DFT results

Pd3MgO6 (space group Cmmm, #65) by DFT-r2SCAN => energy offset between the first and second valence bands 0.97 eV
C7H9NO (space group Pc) by r2SCAN+rVV10 => energy offset between the first and second valence bands 0.00 eV
trizinc tellurate (space group R-3, #148) by DFT-r2SCAN => energy offset between the first and second valence bands 0.06 eV
SrSHBr (space group P63mc, #186) by r2SCAN+rVV10 => energy offset between the first and second valence bands 0.00 eV
C20H14Cl6Hg3N4 (space group P-1) by r2SCAN+rVV10 => energy offset between the first and second valence bands 0.02 eV
AlTmCO (space group P63mc, #186) by DFT-r2SCAN => energy offset between the first and second valence bands 0.00 eV
C16H11N4O3Re (space group P-1, #2) by r2SCAN+rVV10 => energy offset between the first and second valence bands 0.00 eV
HfBa4O6 (space group R-3c, #167) by DFT-r2SCAN => energy offset between the first and second valence bands 0.09 eV
C12H14N6O (space group Cc, #9) by r2SCAN+rVV10 => energy offset between the first and second valence bands 0.00 eV
NaBe2InF8 (space group C2/m) by DFT-r2SCAN => energy offset between the first and second valence bands 0.33 eV
C7H7Cl5Ru (space group P-1) by r2SCAN+rVV10 => energy offset between the first and second valence bands 0.06 eV
ReNa3Rb2O6 (space group C2/m, #12) by DFT-r2SCAN => energy offset between the first and second valence bands 0.01 eV
C13H13N5S (space group P-1, #2) by r2SCAN+rVV10 => energy offset between the first and second valence bands 0.00 eV
rhodium(III) fluoride (space group Cmc21, #36) by DFT-r2SCAN => energy offset between the first and second valence bands 0.00 eV
CaPb2As2O6 (space group C2/m) by DFT-r2SCAN => energy offset between the first and second valence bands 0.34 eV
MgCuPmSe3 (space group P21/m, #11) by DFT-r2SCAN => energy offset between the first and second valence bands 0.18 eV
C6H12N5NaO5 (space group P-1) by r2SCAN+rVV10 => energy offset between the first and second valence bands 0.25 eV
Bi4GeS7 (space group Cm, #8) by r2SCAN+rVV10 => energy offset between the first and second valence bands 0.37 eV
Sr2TeSe (space group P4/mmm) by r2SCAN+rVV10 => energy offset between the first and second valence bands 0.00 eV
KRbCs2Br4 (space group P2/m, #10) by r2SCAN+rVV10 => energy offset between the first and second valence bands 0.00 eV
Rb2Sc2SnS6 (space group C2/m) by r2SCAN+rVV10 => energy offset between the first and second valence bands 0.00 eV
TbNaFr2Br6 (space group Fm-3m, #225) by r2SCAN+rVV10 => energy offset between the first and second valence bands 0.00 eV
BiSr2Rb3O6 (space group C2/m, #12) by DFT-r2SCAN => energy offset between the first and second valence bands 0.01 eV
PtCa2O4 (space group Pbam, #55) by DFT-r2SCAN => energy offset between the first and second valence bands 0.36 eV
Nb2RbPSe10 (space group Pc, #7) by r2SCAN+rVV10 => energy offset between the first and second valence bands 0.00 eV
SnSr2K4P4 (space group Cc, #9) by r2SCAN+rVV10 => energy offset between the first and second valence bands 0.07 eV
CePbSr4O8 (space group P2/m, #10) by DFT-r2SCAN => energy offset between the first and second valence bands 0.15 eV
KCsSeO3 (space group P-3m1, #164) by DFT-r2SCAN => energy offset between the first and second valence bands 0.00 eV
SmCa3Sb3 (space group Cc, #9) by r2SCAN+rVV10 => energy offset between the first and second valence bands 0.00 eV
ScMgCuSe3 (space group P21/m, #11) by DFT-r2SCAN => energy offset between the first and second valence bands 0.30 eV
ScNaGe2O6 (space group C2/c, #15) by DFT-r2SCAN => energy offset between the first and second valence bands 0.01 eV
AcNdNa2Te4 (space group P2/m, #10) by r2SCAN+rVV10 => energy offset between the first and second valence bands 0.00 eV